hexagonal Mg3Y3Ir2Au (P-62m, hexagonal) by DFT (r2SCAN) => heat of formation -0.75 eV per atom
orthorhombic Pd3Bi (Pmma, orthorhombic) by DFT (PBEsol) => heat of formation -0.26 eV per atom
rhombohedral BaRh2In (R-3m, rhombohedral) by optB88-vdW (remark: doubtful: it includes the strain energy of another functional's geometry) => heat of formation -0.23 eV per atom
orthorhombic Ti3Mo (Imma, orthorhombic) by optB88-vdW (remark: doubtful: it includes the strain energy of another functional's geometry) => heat of formation -0.01 eV per atom
trigonal Zr2Ni3CuGa2 (P3m1, trigonal) by hybrid DFT (HSE06) (remark: doubtful: it includes the strain energy of another functional's geometry) => heat of formation -0.56 eV per atom
tetragonal RhCoNiAl3 (P4mm, tetragonal) by MACE-MPA-0 (machine-learned potential) => heat of formation -0.78 eV per atom
rhombohedral InCrO2 (R-3m, rhombohedral) by hybrid DFT (HSE06) (remark: doubtful: it includes the strain energy of another functional's geometry) => heat of formation -1.77 eV per atom
hexagonal TiFeP (P-62m, hexagonal) by hybrid DFT (HSE06) (remark: doubtful: it includes the strain energy of another functional's geometry) => heat of formation -0.69 eV per atom
hexagonal Sc12Ir2TeSe3 (P-6, hexagonal) by BEEF-vdW => heat of formation -0.88 eV per atom
hexagonal CaInGe (P63/mmc, hexagonal) by rev-vdW-DF2 => heat of formation -0.45 eV per atom
rhombohedral SrBi2ZrO6 (R3, rhombohedral) by hybrid DFT (HSE06) => heat of formation -2.23 eV per atom
trigonal Y2ZrZn3 (P-3m1, trigonal) by DFT (PBEsol) => heat of formation -0.29 eV per atom
rhombohedral Cu4Al3 (R-3, rhombohedral) by DFT (LDA) (remark: doubtful: it includes the strain energy of another functional's geometry) => heat of formation -0.21 eV per atom
triclinic Cu2C3S3 (P-1, triclinic) by DFT (LDA) (remark: doubtful: it includes the strain energy of another functional's geometry) => heat of formation 0.01 eV per atom
cubic LiTaCoAl (F-43m, cubic) by DFT (PBEsol) => heat of formation -0.34 eV per atom
corundum-type Mg4Ta2O9 by DFT (PBEsol) => heat of formation -2.93 eV per atom
cubic Sc2Ir6B (Fm-3m, cubic) by optB88-vdW (remark: doubtful: it includes the strain energy of another functional's geometry) => heat of formation -0.77 eV per atom
orthorhombic ZrNiIr (Imma, orthorhombic) by DFT (PBEsol) => heat of formation -0.66 eV per atom
monoclinic Sc5ZrP6 (C2/m, monoclinic) by BEEF-vdW (remark: doubtful: it includes the strain energy of another functional's geometry) => heat of formation -1.49 eV per atom
monoclinic Sb6S2Se2Te5 (C2/m, monoclinic) by DFT (LDA) (remark: doubtful: it includes the strain energy of another functional's geometry) => heat of formation -0.19 eV per atom
monoclinic Sn4Sb3AsS2Te8 (Cm, monoclinic) by DFT (LDA) (remark: doubtful: it includes the strain energy of another functional's geometry) => heat of formation -0.23 eV per atom
trigonal In2Al4P3Sb3 (P3m1, trigonal) by SCAN+rVV10 => heat of formation -0.30 eV per atom
monoclinic NiAu2Sn4 (C2/m, monoclinic) by PET-OMat-S (machine-learned potential) => heat of formation -0.19 eV per atom
tetragonal Ti2CrGa2 (P4/mbm, tetragonal) by TPSS (remark: doubtful: it includes the strain energy of another functional's geometry) => heat of formation -0.26 eV per atom